Calculated properties

r2SCAN+D3(BJ) run on As2OSe2 (C2/m) finished: harmonic average of the effective mass of holes over crystal directions = 0.535 m_0, highest zone-center phonon frequency of the computed cell = 668.4 cm-1
DFT (r2SCAN) run on K2MoF5 (P4/mmm) (remark: not the ground state; doubtful) finished: harmonic average of the effective mass of holes over crystal directions = 2.717 m_0
TASK run on Mg2PbSnS4 (P2/m) finished: harmonic average of the effective mass of holes over crystal directions = 0.355 m_0
DFT (LDA) run on Ti2Sn2O7 (C2/m) finished: harmonic average of the effective mass of holes over crystal directions = 0.242 m_0
r2SCAN+rVV10+SOC run on Ag2CdGeCl6 (R3) finished: harmonic average of the effective mass of holes over crystal directions = 1.532 m_0
DFT (PBEsol) run on InScAl3N5 (R3m) finished: harmonic average of the effective mass of holes over crystal directions = 0.762 m_0, G_Hill = 65.30 GPa, modulus of elasticity (Hill average) = 173.7 GPa, C11 = 291.4 GPa, C12 = 113.1 GPa
AK13 run on AgCuIn2SeS3 (P1) finished: harmonic average of the effective mass of holes over crystal directions = 0.624 m_0
DFT (r2SCAN) run on Mg2Zn3O5 (R3m) finished: harmonic average of the effective mass of holes over crystal directions = 0.891 m_0
DFT (r2SCAN) run on Ca2AlGaTa2O10 (C2) finished: harmonic average of the effective mass of holes over crystal directions = 2.425 m_0, highest zone-center phonon frequency of the computed cell = 927.9 cm-1
DFT (PBEsol) run on Sr3PbS4 (P4/mmm) finished: harmonic average of the effective mass of holes over crystal directions = 0.219 m_0, G_Hill = 32.73 GPa, modulus of elasticity (Hill average) = 81.90 GPa, C11 = 98.30 GPa, C12 = 48.41 GPa
MN12-L run on Be2Zn2TeSe3 (Pm) finished: harmonic average of the effective mass of holes over crystal directions = 0.362 m_0
DFT (LDA) run on GaSc2Al2N5 (C2) (remark: doubtful) finished: harmonic average of the effective mass of holes over crystal directions = 2.833 m_0
DFT (PBEsol) run on RbSbCl3F (P1) (remark: doubtful) finished: harmonic average of the effective mass of holes over crystal directions = 1.861 m_0
MS0 run on Be3Hg2ZnS6 (P3m1) finished: harmonic average of the effective mass of holes over crystal directions = 0.619 m_0
hybrid DFT (HSE06) run on In2Al4AsPSb4 (Cm) finished: harmonic average of the effective mass of holes over crystal directions = 0.168 m_0, energy of mixing ΔE_mix (reference states: InAl2PSb2 and InAl2AsSb2, both in space group P3m1) = -0.319 meV atom⁻¹
DFT (PBEsol) run on In5AlP6 (P3m1) finished: harmonic average of the effective mass of holes over crystal directions = 0.197 m_0, G_Hill = 33.36 GPa, modulus of elasticity (Hill average) = 86.27 GPa, C11 = 117.1 GPa, C12 = 50.45 GPa
DFT (PBEsol) run on Zn7S2Se3Te2 (R3m) finished: harmonic average of the effective mass of holes over crystal directions = 0.230 m_0, G_Hill = 28.20 GPa, modulus of elasticity (Hill average) = 73.47 GPa, C11 = 105.8 GPa, C12 = 41.87 GPa
AM05 run on Zr3TiN4O2 (Amm2) (remark: doubtful) finished: harmonic average of the effective mass of holes over crystal directions = 0.572 m_0
DFT (r2SCAN) run on Ca6SeTeS4 (C2) finished: harmonic average of the effective mass of holes over crystal directions = 0.513 m_0, highest zone-center phonon frequency of the computed cell = 270.6 cm-1, energy of mixing ΔE_mix (reference states: Ca6SeTe5 and Ca6SeS5, both in space group C2/m) = 33.18 meV atom⁻¹
DFT (PBEsol) run on AlSc3GaN5 (R3m) finished: harmonic average of the effective mass of holes over crystal directions = 0.596 m_0, G_Hill = 144.2 GPa, modulus of elasticity (Hill average) = 355.5 GPa, C11 = 440.5 GPa, C12 = 127.2 GPa
DFT (PBEsol) run on TlCu2InCl6 (R-3) (remark: doubtful) finished: harmonic average of the effective mass of holes over crystal directions = 4.094 m_0
TASK run on La2TeSeH2 (P-6m2) finished: harmonic average of the effective mass of holes over crystal directions = 1.556 m_0
DFT (PBEsol) run on Mg4HfSiO8 (F-43m) (remark: doubtful) finished: harmonic average of the effective mass of holes over crystal directions = 2.670 m_0
DFT (r2SCAN) run on MgGeAs2 (Pna21) finished: harmonic average of the effective mass of holes over crystal directions = 0.250 m_0
r2SCAN+D4 run on SrAcInO4 (I4mm) finished: harmonic average of the effective mass of holes over crystal directions = 0.720 m_0
mTASK run on Mg2BeBN3 (P63/mmc) finished: harmonic average of the effective mass of holes over crystal directions = 0.927 m_0
DFT (PBEsol) run on Ba3P2Se8 (R-3m) (remark: doubtful: the gap is so narrow that the bands may be inverted) finished: harmonic average of the effective mass of holes over crystal directions = 0.454 m_0
rev-vdW-DF2 run on CaTl2O2 (R-3m) (remark: doubtful) finished: harmonic average of the effective mass of holes over crystal directions = 0.704 m_0
r2SCAN+D3(BJ) run on HfSn2GeO8 (Cmm2) finished: harmonic average of the effective mass of holes over crystal directions = 1.627 m_0
DFT (PBEsol) run on Mg2Hf2GeO8 (C2) (remark: doubtful) finished: harmonic average of the effective mass of holes over crystal directions = 2.146 m_0
DFT (r2SCAN) run on MgTiIrTl (F-43m) finished: harmonic average of the effective mass of holes over crystal directions = 0.587 m_0
DFT (LDA) run on Na2HgGeSSe3 (Cm) (remark: doubtful: the gap is so narrow that the bands may be inverted) finished: harmonic average of the effective mass of holes over crystal directions = 0.940 m_0